| Crystal | Case | Theory | Remark | Result |
|---|---|---|---|---|
| the bcc Mo(110) / 9 atomic planes of O-terminated monoclinic MoO2(010) / hcp Ru(0001) junction | listed from the bottom up, matched at 23:6:27 surface cells, strained by up to 4%, each crystal's close-packed rows turned from the last one's by 5° then 24° | DFT (PBEsol) | the same calculation in r2SCAN missed its lab check; an idealized interface; a layer is distorted or partly rebuilt; a lower structure may exist | work of adhesion (between the lower Mo and the MoO2) 2.76 J/m²; work of adhesion (between the MoO2 and the upper Ru) 1.72 J/m² |
| coincidence interface of RuAl(110) with N-terminated TiN(111) | matched at 13:21 surface cells, rotated by 11.3°, TiN strained by 1.7% and -1.2% | DFT (PBEsol) | the same calculation in r2SCAN missed its lab check; an idealized interface | work of adhesion 3.21 J/m² |
| the hcp Ru(0001) / one sheet of 2H-MoS2 / hcp Ru(0001) junction | listed from the bottom up, matched at 4:3:4 surface cells, strained by up to 1%, each crystal's close-packed rows turned from the last one's by 30° then 30°, taking the sheet's zigzag rows | r²SCAN+rVV10 | the same calculation in r2SCAN missed its lab check; an idealized interface | work of adhesion (between the 2H-MoS2 and the upper Ru) 1.88 J/m² |
| bcc Mo(110) / Y-terminated CrB-type YSi(010) junction | listed from the bottom up, matched at 14:6 surface cells, strained by up to 1.2%, each crystal's close-packed rows turned from the last one's by 6° | RPBE | the same calculation in r2SCAN missed its lab check; an idealized interface | work of adhesion (between the lower Mo and the upper YSi) 1.81 J/m² |
| fcc Cu(111) / Y-terminated CrB-type YSi(010) junction | listed from the bottom up, matched at 6:2 surface cells, strained by up to 1.1%, close-packed rows parallel | RPBE | the same calculation in r2SCAN missed its lab check; an idealized interface | work of adhesion (between the lower Cu and the upper YSi) 1.56 J/m² |
| N-terminated rock-salt TaN(111) / C11b MoSi2(110) junction | listed from the bottom up, matched at 7:3 surface cells, strained by up to 2.6%, each crystal's close-packed rows turned from the last one's by 19° | DFT (PBEsol) | the same calculation in r2SCAN missed its lab check; an idealized interface | work of adhesion (between the lower TaN and the upper MoSi2) 1.59 J/m² |
| two CsCl-type NiAl(110) crystals separated by 11 atomic planes of rock-salt TaN(111) with Ta termination | listed from the bottom up, matched at 8:11:8 surface cells, strained by up to 2.4%, each crystal's close-packed rows turned from the last one's by 8° then 8° | DFT (PBEsol) | the same calculation in r2SCAN missed its lab check; an idealized interface; a layer is distorted or partly rebuilt; a lower structure may exist | work of adhesion (between the TaN and the upper NiAl) 4.19 J/m² |
| coincidence interface of Mo(110) with Ru(0001) | matched at 15:16 surface cells, rotated by 24.7°, Ru strained by 3% and 0.9% | r²SCAN+rVV10 | the same calculation in r2SCAN missed its lab check; an idealized interface | work of adhesion 5.67 J/m² |
| B1-TaN(111)/fcc-Ir(111) interface with Ta-terminated TaN | listed from the bottom up, matched at 3:4 surface cells, strained by up to 0.5%, each crystal's close-packed rows turned from the last one's by 30° | DFT (r2SCAN) | this method missed its lab check; an idealized interface | work of adhesion (between the lower TaN and the upper Ir) 6.12 J/m² |
| fcc Al(111) / C54 TiSi2(001) junction | listed from the bottom up, matched at 3:1 surface cells, strained by up to 1.5%, close-packed rows parallel, with a the shortest axis and c the longest | DFT (r2SCAN) | this method missed its lab check; an idealized interface; it has moments that may be an artifact | work of adhesion (between the lower Al and the upper TiSi2) 2.38 J/m² |
| the coincidence interface of C54 TiSi2(001) with Si-terminated 3C-SiC(111) | matched at 3:7 surface cells, rotated by 10.7°, SiC strained by 1.6% and 1%, with a the shortest axis and c the longest | DFT (r2SCAN) | this method missed its lab check; an idealized interface; its electronic or magnetic state is unsure | work of adhesion 2.80 J/m²; work of separation (each face keeping its interfacial atoms) 2.83 J/m² |
| interface of fcc Cu(111) with overlying MnP-type PdSi(010) | listed from the bottom up, matched at 24:4 surface cells, strained by up to 1.4%, each crystal's close-packed rows turned from the last one's by 5° | DFT (r2SCAN) | this method missed its lab check; an idealized interface | work of adhesion (between the lower Cu and the upper PdSi) 2.44 J/m² |
| W2N (fcc metal with ordered N in half of its octahedral holes)(001) / fcc Ir(111) junction | listed from the bottom up, matched at 5:15 surface cells, strained by up to 2.1%, each crystal's close-packed rows turned from the last one's by 4° | DFT (r2SCAN) | this method missed its lab check; an idealized interface; it has moments that may be an artifact; a lower structure may exist | work of adhesion (between the lower W2N and the upper Ir) 4.46 J/m² |
| the N-terminated rock-salt TiN(111) / MnP-type NiSi(010) junction | listed from the bottom up, matched at 15:4 surface cells, strained by up to 3%, each crystal's close-packed rows turned from the last one's by 6° | RPBE | the same calculation in r2SCAN missed its lab check; an idealized interface | work of adhesion (between the lower TiN and the upper NiSi) 1.71 J/m² |
| coincidence interface of C54 TiSi2(001) with two sheets of graphene | matched at 1:4 surface cells, rotated by 0.1°, graphene strained by -2.8% and -3.4%, with a the shortest axis and c the longest | DFT (r2SCAN) | this method missed its lab check; an idealized interface; the partner is strained, as a thick film wouldn't be; a lower structure may exist | work of adhesion 0.07 J/m²; work of separation (each face keeping its interfacial atoms) 0.18 J/m² |
| MnP-type NiSi(010) / 4 atomic planes of hcp Ti(0001) / bcc W(110) junction | listed from the bottom up, matched at 3:12:13 surface cells, strained by up to 2.9%, each crystal's close-packed rows turned from the last one's by 13° then 0° | RPBE | the same calculation in r2SCAN missed its lab check; an idealized interface | work of adhesion (between the lower NiSi and the Ti) 3.48 J/m²; work of adhesion (between the Ti and the upper W) 4.47 J/m² |
| hcp Ru(0001) / L12 Ni3Si(111) junction | listed from the bottom up, matched at 13:4 surface cells, strained by up to 0.2%, each crystal's close-packed rows turned from the last one's by 14° | DFT (r2SCAN) | this method missed its lab check; an idealized interface; it has moments that may be an artifact | work of adhesion (between the lower Ru and the upper Ni3Si) 3.95 J/m² |
| bcc Mo(110)/N-terminated rocksalt TiN(111)/bcc Mo(110) heterostructure with a TiN thickness of 3 atomic planes | listed from the bottom up, matched at 10:9:10 surface cells, strained by up to 0.9%, close-packed rows parallel | DFT (PBEsol) | the same calculation in r2SCAN missed its lab check; an idealized interface | work of adhesion (between the TiN and the upper Mo) 5.46 J/m² |
| the hcp Ru(0001) / Os2Al3-type Os2Al3(110) junction | listed from the bottom up, matched at 15:3 surface cells, strained by up to 1.3%, each crystal's close-packed rows turned from the last one's by 26° | DFT (PBEsol) | the same calculation in r2SCAN missed its lab check; an idealized interface | work of adhesion (between the lower Ru and the upper Os2Al3) 4.54 J/m² |
| bcc Mo(110) / one sheet of 2H-MoS2 / bcc Mo(110) junction | listed from the bottom up, matched at 6:5:6 surface cells, strained by up to 1.5%, each crystal's close-packed rows turned from the last one's by 19° then 19°, taking the sheet's zigzag rows | vdW-DF-cx | the same calculation in r2SCAN missed its lab check; an idealized interface | work of adhesion (between the 2H-MoS2 and the upper Mo) 1.97 J/m² |
| the fcc Cu(110) / fcc Rh(110) junction | listed from the bottom up, matched at 9:8 surface cells, strained by up to 0.1%, each crystal's close-packed rows turned from the last one's by 19° | DFT (r2SCAN) | this method missed its lab check; an idealized interface; it has moments that may be an artifact | work of adhesion (between the lower Cu and the upper Rh) 3.18 J/m² |
| coincidence interface of Si-terminated CoSi2(111) with Ru(0001) | matched at 7:13 surface cells, rotated by 5.2°, Ru strained by 2% and 2% | DFT (PBEsol) | the same calculation in r2SCAN missed its lab check; an idealized interface | work of adhesion 4.10 J/m² |
| hcp Ru(0001) capped with MnP-type PtSi(010) | listed from the bottom up, matched at 16:3 surface cells, strained by up to 2.5%, each crystal's close-packed rows turned from the last one's by 8° | DFT (r2SCAN) | this method missed its lab check; an idealized interface; a lower structure may exist | work of adhesion (between the lower Ru and the upper PtSi) 3.51 J/m² |
| fcc Au(111) / bcc Mo(110) junction | listed from the bottom up, matched at 14:15 surface cells, strained by up to 1%, close-packed rows parallel | RPBE | the same calculation in r2SCAN missed its lab check; an idealized interface | work of adhesion (between the lower Au and the upper Mo) 2.46 J/m² |